| Compound | Case | Method | Remark | Result |
|---|---|---|---|---|
| the reaction CH2C* → CHC* + H* on Mo(111) | - | harmonic transition-state theory on rev-vdW-DF2 | this method missed its lab check on barriers | log10 of the forward rate constant in s⁻¹ (200 °C) 11.2; log10 of the forward rate constant in s⁻¹ (300 °C) 11.5; log10 of the forward rate constant in s⁻¹ (400 °C) 11.7; log10 of the backward rate constant in s⁻¹ (300 °C, per site at unit coverages) 4.3 |
| surface reaction CH$_{3}$CCH* + O* ⟶ CH$_{2}$CCH* + OH* on the W(110) slab | - | harmonic transition-state theory on r2SCAN+rVV10//rev-vdW-DF2 | the same calculation in rev-vdW-DF2 missed its lab check on barriers | log10 of the forward rate constant in s⁻¹ (200 °C, per site at unit coverages) -5.7; log10 of the forward rate constant in s⁻¹ (300 °C, per site at unit coverages) -2.5; log10 of the forward rate constant in s⁻¹ (400 °C, per site at unit coverages) -0.2; log10 of the backward rate constant in s⁻¹ (300 °C, per site at unit coverages) 10.0 |
| Al(C$_{2}$H$_{5}$)(acac)* → Al(C$_{2}$H$_{5}$)* + acac* on Al$_{3}$Sc(111) (Al/Sc termination) | acac: acetylacetonate | harmonic transition-state theory on optB88-vdW//rev-vdW-DF2 | the same calculation in rev-vdW-DF2 missed its lab check on barriers; the saddle has no imaginary mode on a rigid slab | log10 of the forward rate constant in s⁻¹ (200 °C) 7.9; log10 of the forward rate constant in s⁻¹ (300 °C) 8.8; log10 of the forward rate constant in s⁻¹ (400 °C) 9.5; log10 of the backward rate constant in s⁻¹ (300 °C, per site at unit coverages) 8.8 |
| CH$_{3}$CCH* → CH$_{3}$CC* + H* on Ru(10$\bar{1}$5) | - | harmonic transition-state theory on r2SCAN+rVV10//rev-vdW-DF2 | the same calculation in rev-vdW-DF2 missed its lab check on barriers | log10 of the forward rate constant in s⁻¹ (200 °C) 12.4; log10 of the forward rate constant in s⁻¹ (300 °C) 12.6; log10 of the forward rate constant in s⁻¹ (400 °C) 12.7; log10 of the backward rate constant in s⁻¹ (300 °C, per site at unit coverages) 6.8; log10 of the reaction probability per collision from the gas (300 °C) 0.0 |
| RuSi(110) (CsCl type, Ru/Si-terminated): cyclo[CH(SiH$_{2}$)CHCHCHCH]* → cyclo[CH(SiH)CHCHCHCH]* + H* | - | harmonic transition-state theory on r2SCAN+rVV10//rev-vdW-DF2 | the same calculation in rev-vdW-DF2 missed its lab check on barriers | log10 of the forward rate constant in s⁻¹ (200 °C) 8.3; log10 of the forward rate constant in s⁻¹ (300 °C) 9.2; log10 of the forward rate constant in s⁻¹ (400 °C) 9.9; log10 of the backward rate constant in s⁻¹ (300 °C, per site at unit coverages) 10.2 |
| TaCl$_{4}$* + NH* formation from Ta(NH)Cl$_{4}$* on the (10$\bar{1}$1) plane of ε-TaN with a terminating N layer | - | harmonic transition-state theory on r2SCAN+rVV10//rev-vdW-DF2 | the same calculation in rev-vdW-DF2 missed its lab check on barriers; a bond is so stretched that an adsorbate may be little more than its pieces; the barrier may be far too high, as the path may not begin at the reactant's lowest pose | log10 of the forward rate constant in s⁻¹ (200 °C) -3.9; log10 of the forward rate constant in s⁻¹ (300 °C) -1.0; log10 of the forward rate constant in s⁻¹ (400 °C) 1.0 |
| elementary step CHC* → CH* + C* on the Si-terminated (111) surface of C54-TiSi$_{2}$ | - | harmonic transition-state theory on r2SCAN+rVV10//rev-vdW-DF2 | the same calculation in rev-vdW-DF2 missed its lab check on barriers; the surface itself rearranges | log10 of the forward rate constant in s⁻¹ (200 °C) 4.4; log10 of the forward rate constant in s⁻¹ (300 °C) 6.0; log10 of the forward rate constant in s⁻¹ (400 °C) 7.1; log10 of the backward rate constant in s⁻¹ (300 °C, per site at unit coverages) 2.7 |
| decomposition of adsorbed CH$_{3}$N(CH$_{2}$)CH$_{2}$C(CH$_{2}$)O to adsorbed CH$_{2}$C(CH$_{2}$)O and adsorbed CH$_{3}$NCH$_{2}$ on the Cu(111) surface | - | harmonic transition-state theory on optB88-vdW//rev-vdW-DF2 | the same calculation in rev-vdW-DF2 missed its lab check on barriers | log10 of the forward rate constant in s⁻¹ (200 °C) 3.0; log10 of the forward rate constant in s⁻¹ (300 °C) 4.9; log10 of the forward rate constant in s⁻¹ (400 °C) 6.3; log10 of the backward rate constant in s⁻¹ (300 °C, per site at unit coverages) 2.1 |
| dissociation of adsorbed CH$_{2}$CN into adsorbed CH$_{2}$ and CN on the Si-terminated TaSi$_{2}$(10$\bar{1}$2) surface | - | harmonic transition-state theory on optB88-vdW//rev-vdW-DF2 | the same calculation in rev-vdW-DF2 missed its lab check on barriers; the surface itself rearranges | log10 of the forward rate constant in s⁻¹ (200 °C) 9.4; log10 of the forward rate constant in s⁻¹ (300 °C) 10.0; log10 of the forward rate constant in s⁻¹ (400 °C) 10.5; log10 of the backward rate constant in s⁻¹ (300 °C, per site at unit coverages) 8.4 |
| Ta(CH$_{3}$CH(CH$_{2}$)CH$_{3}$)(CH$_{3}$)$_{3}$Cl* + H* → Ta(CH$_{3}$)$_{3}$Cl* + CH$_{3}$CH(CH$_{3}$)CH$_{3}$* on the Al-terminated Al$_{3}$Ta(110) surface | - | harmonic transition-state theory on RPBE//rev-vdW-DF2 | a lower minimum lies just before the saddle | log10 of the forward rate constant in s⁻¹ (200 °C, per site at unit coverages) 8.3; log10 of the forward rate constant in s⁻¹ (300 °C, per site at unit coverages) 9.2; log10 of the forward rate constant in s⁻¹ (400 °C, per site at unit coverages) 9.8 |
| surface reaction CH$_{2}$CH* + O* ⟶ C$_{2}$H$_{2}$* + OH* on the Ni(111) slab | - | harmonic transition-state theory on rev-vdW-DF2 | this method missed its lab check on barriers | log10 of the forward rate constant in s⁻¹ (200 °C, per site at unit coverages) 3.9; log10 of the forward rate constant in s⁻¹ (300 °C, per site at unit coverages) 5.6; log10 of the forward rate constant in s⁻¹ (400 °C, per site at unit coverages) 6.7; log10 of the backward rate constant in s⁻¹ (300 °C, per site at unit coverages) 1.4 |
| reaction Al(CH3CH(CH2)CH3)2(CH2CHCH2)* → Al(CH3CH(CH2)CH3)(CH2CHCH2)* + CH3CH(CH2)CH3* on Al/Ni-terminated NiAl(110) | - | harmonic transition-state theory on optB88-vdW//rev-vdW-DF2 | the same calculation in rev-vdW-DF2 missed its lab check on barriers; the barrier may be far too high, as the path may not begin at the reactant's lowest pose | log10 of the forward rate constant in s⁻¹ (200 °C) 8.5; log10 of the forward rate constant in s⁻¹ (300 °C) 9.2; log10 of the forward rate constant in s⁻¹ (400 °C) 9.7; log10 of the backward rate constant in s⁻¹ (300 °C, per site at unit coverages) 7.5; log10 of the reaction probability per collision from the gas (300 °C) 0.0 |
| SiCl$_{2}$CH$_{2}$CHCH$_{2}$* → CH$_{2}$CHCH$_{2}$* + SiCl$_{2}$* on Si-terminated IrSi(011) (b < a < c) | - | harmonic transition-state theory on RPBE//rev-vdW-DF2 | - | log10 of the forward rate constant in s⁻¹ (200 °C) 5.1; log10 of the forward rate constant in s⁻¹ (300 °C) 6.6; log10 of the forward rate constant in s⁻¹ (400 °C) 7.7; log10 of the backward rate constant in s⁻¹ (300 °C, per site at unit coverages) 3.6 |
| the reaction Rh(C2H4)2(acac)* → Rh(C2H4)(acac)* + C2H4* on Rh(111) | acac: acetylacetonate | harmonic transition-state theory on optB88-vdW//rev-vdW-DF2 | the same calculation in rev-vdW-DF2 missed its lab check on barriers; it probably has a faster way to split; DFT didn't follow the whole path | log10 of the forward rate constant in s⁻¹ (200 °C) 8.8; log10 of the forward rate constant in s⁻¹ (300 °C) 9.6; log10 of the forward rate constant in s⁻¹ (400 °C) 10.1; log10 of the backward rate constant in s⁻¹ (300 °C, per site at unit coverages) 6.7; log10 of the reaction probability per collision from the gas (300 °C) 0.0 |
| the reaction chain-C6* → 2 CCC* on Si-terminated NbSi2(10-12) | chain-C6: a chain of bare carbon atoms | harmonic transition-state theory on rev-vdW-DF2 | this method missed its lab check on barriers; the surface itself rearranges | log10 of the forward rate constant in s⁻¹ (200 °C) -3.0; log10 of the forward rate constant in s⁻¹ (300 °C) 0.1; log10 of the forward rate constant in s⁻¹ (400 °C) 2.2; log10 of the backward rate constant in s⁻¹ (300 °C, per site at unit coverages) -4.7 |
| NH$_{3}$* + I* → NH$_{2}$* + HI* on δ-Ni$_{2}$Si(100) (Ni termination, b < a < c) | - | harmonic transition-state theory on rev-vdW-DF2 | this method missed its lab check on barriers | log10 of the forward rate constant in s⁻¹ (200 °C, per site at unit coverages) -7.2; log10 of the forward rate constant in s⁻¹ (300 °C, per site at unit coverages) -3.8; log10 of the forward rate constant in s⁻¹ (400 °C, per site at unit coverages) -1.5; log10 of the backward rate constant in s⁻¹ (300 °C, per site at unit coverages) 9.9 |
| MoOBr$_{2}$* → MoBr$_{2}$* + O* on the Si-terminated Mo$_{5}$Si$_{3}$(110) surface | - | harmonic transition-state theory on optB88-vdW//rev-vdW-DF2 | the same calculation in rev-vdW-DF2 missed its lab check on barriers; the saddle has no imaginary mode on a rigid slab; the barrier may be too low, as DFT didn't follow the whole path | log10 of the forward rate constant in s⁻¹ (200 °C) 12.0; log10 of the forward rate constant in s⁻¹ (300 °C) 12.2; log10 of the forward rate constant in s⁻¹ (400 °C) 12.4; log10 of the backward rate constant in s⁻¹ (300 °C, per site at unit coverages) 5.8 |
| reaction SiHCl* → SiCl* + H* on Si-terminated ZrSi2(021) (axes c < a < b) | - | harmonic transition-state theory on RPBE//rev-vdW-DF2 | the barrier may be too low, as DFT didn't follow the whole path | log10 of the forward rate constant in s⁻¹ (200 °C) 11.6; log10 of the forward rate constant in s⁻¹ (300 °C) 11.8; log10 of the forward rate constant in s⁻¹ (400 °C) 11.9; log10 of the backward rate constant in s⁻¹ (300 °C, per site at unit coverages) 6.3 |
| the reaction SiCl(CH3)2* → Si(CH3)2* + Cl* on Co(0001) | - | harmonic transition-state theory on optB88-vdW//rev-vdW-DF2 | the same calculation in rev-vdW-DF2 missed its lab check on barriers | log10 of the forward rate constant in s⁻¹ (200 °C) 11.8; log10 of the forward rate constant in s⁻¹ (300 °C) 11.9; log10 of the forward rate constant in s⁻¹ (400 °C) 12.0; log10 of the backward rate constant in s⁻¹ (300 °C, per site at unit coverages) 8.7 |
| CH$_{2}$CC* → CHCC* + H* on the Si-terminated NiSi$_{2}$(111) surface | - | harmonic transition-state theory on rev-vdW-DF2 | this method missed its lab check on barriers | log10 of the forward rate constant in s⁻¹ (200 °C) -2.3; log10 of the forward rate constant in s⁻¹ (300 °C) 0.4; log10 of the forward rate constant in s⁻¹ (400 °C) 2.3; log10 of the backward rate constant in s⁻¹ (300 °C, per site at unit coverages) 3.9 |
| surface reaction CH$_{3}$CO* + O* ⟶ CH$_{2}$CO* + OH* on the Ir(211) slab | - | harmonic transition-state theory on r2SCAN+rVV10//rev-vdW-DF2 | the same calculation in rev-vdW-DF2 missed its lab check on barriers; the barrier may be too low, as DFT didn't follow the whole path | log10 of the forward rate constant in s⁻¹ (200 °C, per site at unit coverages) -5.1; log10 of the forward rate constant in s⁻¹ (300 °C, per site at unit coverages) -2.2; log10 of the forward rate constant in s⁻¹ (400 °C, per site at unit coverages) -0.2; log10 of the backward rate constant in s⁻¹ (300 °C, per site at unit coverages) 0.1 |
| the reaction SiH2I* → SiHI* + H* on Si-terminated MnP-type RhSi(011) (axes b < a < c) | - | harmonic transition-state theory on RPBE//rev-vdW-DF2 | - | log10 of the forward rate constant in s⁻¹ (200 °C) 9.6; log10 of the forward rate constant in s⁻¹ (300 °C) 10.3; log10 of the forward rate constant in s⁻¹ (400 °C) 10.8; log10 of the backward rate constant in s⁻¹ (300 °C, per site at unit coverages) 9.3 |
| reaction Hf(CH3NCH2)(N(CH3)2)3* → Hf(N(CH3)2)3* + CH3NCH2* on Hf/N-terminated HfN(100) | - | harmonic transition-state theory on RPBE//rev-vdW-DF2 | the program warned about an electronic state; no saddle, as the path falls straight to the products | log10 of the forward rate constant in s⁻¹ (200 °C) 0.0; log10 of the forward rate constant in s⁻¹ (300 °C) 2.3; log10 of the forward rate constant in s⁻¹ (400 °C) 3.9; log10 of the backward rate constant in s⁻¹ (300 °C, per site at unit coverages) 1.2 |
| surface decomposition of CH$_{2}$OH* to HCHO* + H* on the Si termination of tetragonal-phase WSi$_{2}$(112) | - | harmonic transition-state theory on optB88-vdW//rev-vdW-DF2 | the same calculation in rev-vdW-DF2 missed its lab check on barriers | log10 of the forward rate constant in s⁻¹ (200 °C) 5.2; log10 of the forward rate constant in s⁻¹ (300 °C) 6.4; log10 of the forward rate constant in s⁻¹ (400 °C) 7.2; log10 of the backward rate constant in s⁻¹ (300 °C, per site at unit coverages) 0.0 |
| the reaction CHCC* → CH* + C2* on Al-terminated Al3Ti(110) | - | harmonic transition-state theory on RPBE//rev-vdW-DF2 | - | log10 of the forward rate constant in s⁻¹ (200 °C) -5.1; log10 of the forward rate constant in s⁻¹ (300 °C) -1.9; log10 of the forward rate constant in s⁻¹ (400 °C) 0.3; log10 of the backward rate constant in s⁻¹ (300 °C, per site at unit coverages) 5.2 |
| MoOCl$_{2}$* → MoOCl* + Cl* on the Si-terminated Mo$_{3}$Si(110) surface | - | harmonic transition-state theory on r2SCAN+rVV10//rev-vdW-DF2 | the same calculation in rev-vdW-DF2 missed its lab check on barriers; the saddle is mainly another motion than the bond's breaking | log10 of the forward rate constant in s⁻¹ (200 °C) 11.5; log10 of the forward rate constant in s⁻¹ (300 °C) 11.7; log10 of the forward rate constant in s⁻¹ (400 °C) 11.9; log10 of the backward rate constant in s⁻¹ (300 °C, per site at unit coverages) 10.3 |
| reaction Pt(MeCp)* + H* → Pt* + MeCpH* on Pt(111) | MeCpH: 1-methylcyclopentadiene | harmonic transition-state theory on optB88-vdW//rev-vdW-DF2 | the same calculation in rev-vdW-DF2 missed its lab check on barriers | log10 of the forward rate constant in s⁻¹ (200 °C, per site at unit coverages) -2.3; log10 of the forward rate constant in s⁻¹ (300 °C, per site at unit coverages) 0.0; log10 of the forward rate constant in s⁻¹ (400 °C, per site at unit coverages) 1.6; log10 of the backward rate constant in s⁻¹ (300 °C, per site at unit coverages) 5.4 |
| CH$_{3}$O(ads) → CH$_{3}$(ads) + O(ads) on NiSi(010) (Ni/Si termination, b < a < c) | - | harmonic transition-state theory on rev-vdW-DF2 | this method missed its lab check on barriers | log10 of the forward rate constant in s⁻¹ (200 °C) 0.1; log10 of the forward rate constant in s⁻¹ (300 °C) 2.5; log10 of the forward rate constant in s⁻¹ (400 °C) 4.2; log10 of the backward rate constant in s⁻¹ (300 °C, per site at unit coverages) -8.3 |
| SiH$_{2}$CH$_{2}$CHCH$_{2}$* dissociation into CH$_{2}$CHCH$_{2}$* and SiH$_{2}$* on the Co/Si-terminated CoSi$_{2}$(110) surface | - | harmonic transition-state theory on optB88-vdW//rev-vdW-DF2 | the same calculation in rev-vdW-DF2 missed its lab check on barriers; the barrier may be too low, as DFT didn't follow the whole path; a much lower path may exist | log10 of the forward rate constant in s⁻¹ (200 °C) 2.3; log10 of the forward rate constant in s⁻¹ (300 °C) 4.5; log10 of the forward rate constant in s⁻¹ (400 °C) 6.0; log10 of the backward rate constant in s⁻¹ (300 °C, per site at unit coverages) 8.3 |
| Ti(NH$_{3}$)Cl$_{2}$* dissociation into TiCl$_{2}$* and NH$_{3}$* on the N/Ti-terminated TiN(100) surface | - | harmonic transition-state theory on r2SCAN+rVV10//rev-vdW-DF2 | the same calculation in rev-vdW-DF2 missed its lab check on barriers | log10 of the forward rate constant in s⁻¹ (200 °C) 10.1; log10 of the forward rate constant in s⁻¹ (300 °C) 10.5; log10 of the forward rate constant in s⁻¹ (400 °C) 10.8; log10 of the backward rate constant in s⁻¹ (300 °C, per site at unit coverages) 10.7 |
| reaction Mo(C6H6)2* → Mo(cyclo[CCHCHCHCHCH])(C6H6)* + H* on Si-terminated tetragonal MoSi2(112) | - | harmonic transition-state theory on optB88-vdW//rev-vdW-DF2 | the same calculation in rev-vdW-DF2 missed its lab check on barriers; the barrier may be too low, as DFT didn't follow the whole path; no saddle, as the path falls straight to the products | log10 of the forward rate constant in s⁻¹ (200 °C) 8.3; log10 of the forward rate constant in s⁻¹ (300 °C) 9.0; log10 of the forward rate constant in s⁻¹ (400 °C) 9.6; log10 of the backward rate constant in s⁻¹ (300 °C, per site at unit coverages) -10.9; log10 of the reaction probability per collision from the gas (300 °C) 0.0 |
| reaction Pt(CH3)2(Cp)* → Pt(CH3)(Cp)* + CH3* on Si-terminated PtSi(011) (axes b < a < c) | - | harmonic transition-state theory on rev-vdW-DF2 | this method missed its lab check on barriers; the barrier may be far too high, as the path may not begin at the reactant's lowest pose | log10 of the forward rate constant in s⁻¹ (200 °C) 5.6; log10 of the forward rate constant in s⁻¹ (300 °C) 7.0; log10 of the forward rate constant in s⁻¹ (400 °C) 7.9 |